DFT results

[r2SCAN-D4/SMD//B3LYP-D4] the aqueous cleavage of the Si-O bond of SiF3-OSi(OH)3 (a cluster model of SiO2) by F⁻, 4 further explicit waters, etchant at 1 mol/L, associative path (remark: this method missed its lab check): Gibbs free energy of association of the separated reactants into the reactant complex at 25 °C = -7.9 kJ/mol, Gibbs energy of activation Δ‡G for TS1 measured from the isolated reactants (formation of the Si-F bond, 25 °C) = -5.3 kJ/mol, free energy of intermediate 1 (adduct) at 25 °C with respect to the separated reactants = -47.6 kJ/mol, Gibbs energy at 25 °C of the second transition state, where the silicon–oxygen bond forms, referenced to infinitely separated reactants = -29.0 kJ/mol, Gibbs energy ΔG of the 2nd intermediate (addition complex) relative to the infinitely separated reactants at 25 °C = -43.5 kJ/mol, ΔG(separated reactants → adduct IM3) at 25 °C = -12.1 kJ/mol
[DFT (r2SCAN)] Ga-Zn-O in the amorphous phase (Ga:Zn at. ratio 5:1), O atom (bonded to 3 Ga; 3.49 Å from the defect) at interstitial H (charge -1; as a hydroxyl; nearest metals Ga at 2.3 Å, Ga at 2.4 Å, Ga at 2.4 Å, Zn at 2.7 Å and Ga at 3.1 Å) (remark: not checked against measurements; a learned potential made the glass; metals trap two of the electrons; includes a lasting rearrangement of the glass; without the cell's charged background, about 0.2 eV higher per unit of positive charge; with the core hole its sign may differ): initial-state ΔBE(O 1s) vs. the O mean in the defect-free film = 0.71 eV, initial-state oxygen 1s core-electron binding energy minus that of the same atom without the defect = -0.37 eV
[r2SCAN ΔSCF] amorphous indium gallium zinc oxide with an atomic ratio of In:Ga:Zn = 3:2:1, Zn atom (neighbours O at 1.95, 1.96 and 1.97 Å; H at 1.85 Å; nearest metal Zn at 3.09 Å; 1.85 Å from the defect) at an O vacancy holding one H (charge +1; as H on metal; the missing O was bonded to 1 In, 1 Ga and 2 Zn; nearest metals In at 2.0 Å, Zn at 2.1 Å, Zn at 2.3 Å, Ga at 2.5 Å and In at 3.6 Å) (remark: not checked against measurements; a learned potential made the glass; includes a lasting rearrangement of the glass; without the cell's charged background, about 0.2 eV higher per unit of positive charge): Zn 2p binding energy relative to the average for zinc in the defect-free film = 0.38 eV
[hybrid DFT (HSE06)] missing oxygen atom near the interface of o-HfO₂(100) on a-Al₂O₃, 5.9 Å into the orthorhombic HfO2 from interface 1, at a site bonded to 3 Hf (remark: one site in one model): spin-only total magnetic moment of the supercell, charge state -2 = 0.00 μB, nearest Hf–Hf spacing across the vacancy for q = -2 = 3.05 Å
[r2SCAN + one-dimensional multiphonon theory with HSE06 coupling] m-zirconium dioxide, Pt replacing Zr, net spin 0 μB at charge 0 and 1 μB at charge -1 (remark: one charge is never the lowest (negative U); from an extrapolated curve; depends on where the coupling is taken; such values missed their lab check badly, and real capture can be far faster): direct multiphonon-emission cross section for conduction-band electron capture at 300 K, q = 0 = 6.7e-15 cm²
[HSE06-D3(BJ)//r2SCAN+rVV10] 4H-SiC(0001) fully OH-covered, one OH per top Si atom, reaction O-H* + AlMe3 → O-AlMe2* + CH4 (first ligand exchange), 0.98 nm² cell (remark: on the hexagonally stacked one of this polytype's two terraces): lowest unoccupied orbital energy of the slab on the vacuum scale after the step, once any gaseous product has left = -3.48 eV
[DFT (PBEsol)] SnS-type monolayer of Ge₂STe (Ge and S above, Ge and Te below), uniform polarization reversal at fixed lattice (remark: not checked against measurements; the gap closes away from the polar form, so it's sensitive to the k-mesh): switching energy barrier = 104.84 meV per 4-atom cell
[RPBE at r2SCAN's lattice] zinc-blende ZnS (F-43m), Al on Zn's site next to Na on Zn's site, charge 0, Cs symmetry (remark: the defect has a further local mode, which wasn't calculated): average distance between the defect Al and its 4 neighbouring S atoms in a supercell of 64 lattice sites sampled at a single k-point = 2.264 Å
[r2SCAN-D4//ωB97X-D3(BJ)] SnH(CH₃)₃···BH₂CH₃ product complex formed by gas-phase ligand exchange between Sn(CH₃)₄ and BH₃, singlet (remark: not checked against measurements): ΔH(298 K) relative to separated reactants = -88.5 kJ/mol
[HSE06 (partly with r2SCAN force constants) + T-matrix and Boltzmann transport] α-Ga2O3 (R-3c), Cr on Ga's site, neutral, 3 unpaired electrons, averaged over directions (remark: the same calculation in r2SCAN missed its lab check; leaves out scattering by the defect's spin or reorientation): 300 K lattice thermal conductivity at a defect density of 1E17 cm-3 = 14.7 W m⁻¹ K⁻¹, lattice thermal conductivity κ_L (300 K, 1e18 defects/cm³) = 14.7 W m⁻¹ K⁻¹, κ_lat(300 K) at a defect concentration of 1×10¹⁹ cm⁻³ = 14.7 W m⁻¹ K⁻¹, lattice thermal conductivity at 300 K for a defect concentration of 1 × 10²⁰ cm⁻³ = 14.4 W m⁻¹ K⁻¹, phonon thermal conductivity at 300 K and a defect density of 1 × 10²¹ cm⁻³ = 12.7 W m⁻¹ K⁻¹
[ωB97M-V/SMD//B3LYP-D4] the aqueous cleavage of the Ge-Ge bond of Ge(OH)F2-GeH3 (a cluster model of germanium) by HF, 3 further explicit waters, etchant at 1 mol/L, associative path (remark: this method missed its lab check): electronic energy ΔE of the prereaction complex referenced to the free reactants = -30.3 kJ/mol, E_el(TS1) − E_el(separated reactants) for Ge–F bond formation with H transfer = -25.7 kJ/mol, electronic energy of INT (adduct) relative to infinitely separated reactants = -43.0 kJ/mol, electronic energy of the second transition state relative to the separated reactants, Ge-Ge breaks and H transfer = 145.1 kJ/mol, ΔE_elec of the product complex vs. separated reactants = -33.7 kJ/mol
[HSE06-D3//r2SCAN+rVV10] EtSH adsorbed on Ge(110), with one H on each top Ge atom, coverage 0.74 per nm², intact (remark: not checked against measurements): binding energy to the surface (negative if bound) = -0.35 eV
[DFT (r2SCAN)] Ga-Zn-O in the amorphous phase (Ga:Zn at. ratio 1:1), Zn atom (bonded to 4 O at 1.90 to 2.10 Å), defect-free, quenched sample 8 (remark: such values missed their lab check; a learned potential made the glass): ⁶⁷Zn NMR quadrupolar coupling parameter C_Q = 23.0 MHz, quadrupolar asymmetry parameter η_Q = 0.46
[DFT (r2SCAN)] amorphous indium gallium zinc oxide with an atomic ratio of In:Ga:Zn = 1:2:1, Ga atom (bonded to 4 O at 1.80 to 1.95 Å), defect-free, quenched sample 7 (remark: such values missed their lab check; a learned potential made the glass): ⁷¹Ga quadrupole coupling constant (C_Q) = -20.5 MHz, quadrupolar asymmetry parameter η_Q = 0.69
[harmonic transition-state theory on optB88-vdW//rev-vdW-DF2] Langmuir–Hinshelwood step SiH₄* + Cl* → SiH₃* + HCl* on Cl-precovered (9.5 Cl per nm²), Si-terminated NiSi₂(111), 1.15 nm² cell (remark: the same calculation in rev-vdW-DF2 missed its lab check on clean surfaces' barriers; the surface itself rearranges; the layer rearranges into a higher form than its reference, and a lower one may exist; the barrier may be too high, as the path starts above the reactants' lowest state): log10 of the backward rate constant in site⁻¹ s⁻¹ at 300 °C and unit coverages = -9.3
[r2SCAN+rVV10 + harmonic transition-state theory on rescaled r2SCAN geometries and vibrations] cubic W (tungsten) (No. 223), B hopping between interstitial positions (remark: the same calculation in r2SCAN missed its lab check on diffusivities): log10 of the diffusion coefficient in m²/s at 100 °C = -15.7, log10 of the diffusion coefficient in m²/s at 400 °C = -11.6, log10 of the diffusion coefficient in m²/s at 800 °C = -9.8, apparent activation energy of the diffusion coefficient at 400 °C = 0.67 eV, log10 of the diffusion pre-exponential factor D_0 (m²/s) at 400 °C = -6.6